compound	system	theory	remark	result
a-HfO2 with an OH site density of 6.7 sites/nm²	reaction O-H* + HfCp(OMe)3 → O-Hf(OMe)3* + CpH (HfCp(OMe)3 = (cyclopentadienyl)trimethoxohafnium) at a full inhibitor layer of (dimethylamino)trimethylsilane (bound by SiMe3(NMe2) + H* → SiC3H9* + C2H7N; 2.5 per nm²), less one molecule per cell,, simulation cell cross-section 1.19 nm²	rev-vdW-DF2//r2SCAN+rVV10	not checked against measurements; one patch of a glass that a learned potential made	TS energy relative to separated reactants -0.22 eV; ΔE‡ (from the adsorbed state) 0.97 eV; TS energy on the inhibited surface relative to that on the uninhibited surface, each at its best site 1.06 eV; reaction energy from the separated reactants to the adsorbed products -1.77 eV; ΔE, separated reactants → separated products -1.34 eV
amorphous SiO2 with 4.1 OH per nm²	reaction O-H* + SiH2I2 → O-SiH2I* + HI at a full inhibitor layer of (dimethylamino)trimethylsilane (bound by SiMe3(NMe2) + H* → SiC3H9* + C2H7N; 2.8 per nm²), less one molecule per cell,, 1.45 nm² cell	rev-vdW-DF2//r2SCAN+rVV10	not checked against measurements; from a constrained structure, not a true saddle; one patch of a glass that a learned potential made; the slab has a lower form	TS energy relative to separated reactants 0.48 eV; ΔE‡ (from the adsorbed state) 0.96 eV; TS energy on the inhibited surface relative to that on the uninhibited surface, each at its best site 0.23 eV
Ru(0001), with a quarter layer of O in hcp hollows (2×2)	reaction HfCl4 → HfCl3* + Cl* at a full inhibitor layer of aniline (bound by aniline → C6H6N* + ½ H2; 4.0 per nm²), 1.76 nm² cell	rev-vdW-DF2//r2SCAN+rVV10	not checked against measurements; an inhibitor lifts off the surface, over an unknown barrier; includes a rearrangement of the surface; the inhibitors move aside, over an unknown barrier; the top may be a constrained point on the way into the layer	TS energy relative to separated reactants 0.67 eV; TS energy on the inhibited surface relative to that on the uninhibited surface, each at its best site 2.57 eV
clean W(110)	reaction [C6H5N]H* + MoOCl4 → [C6H5N]MoCl4(OH)* at a full inhibitor layer of aniline (bound by aniline → C6H6N* + ½ H2; 2.7 per nm²), simulation cell cross-section 1.48 nm²	rev-vdW-DF2//r2SCAN+rVV10	not checked against measurements	TS energy relative to separated reactants -1.82 eV; ΔE‡ (from the adsorbed state) 0.98 eV; reaction energy from the separated reactants to the adsorbed products -2.10 eV
bare (100) face of TiN	reaction [C7H8N]* + MoCl5 → Cl* + [C7H8N]MoCl4 at a full inhibitor layer of p-toluidine (bound by toluidine → C7H8N* + ½ H2; 5.6 per nm²), simulation cell cross-section 1.78 nm²	optB88-vdW//r2SCAN+rVV10	not checked against measurements; from a constrained structure, not a true saddle	TS energy relative to separated reactants 6.89 eV
clean Cu(100)	reaction [C4H9S]* + Ru(EtCp)2 → EtCp* + [C4H9S]Ru(EtCp) (Ru(EtCp)2 = bis(ethylcyclopentadienyl)ruthenium) at a full inhibitor layer of butanethiol (bound by BuSH → C4H9S* + ½ H2; 5.9 per nm²), simulation cell cross-section 1.01 nm²	optB88-vdW//r2SCAN+rVV10	not checked against measurements; a surface atom is drawn up, over an unknown barrier; an inhibitor lifts off the surface, over an unknown barrier; from a constrained structure, not a true saddle	TS energy relative to separated reactants 3.60 eV